Computed values

C9H10N2OS in P21 by r2SCAN+rVV10 shifted to the HSE06 gap -> long-wavelength refractive index 1.79, high-frequency relative permittivity 3.20, refractive index n (λ = 589 nm) 1.84, Δn(λ → ∞) 0.173, birefringence at a wavelength of 589 nm 0.188, νd 19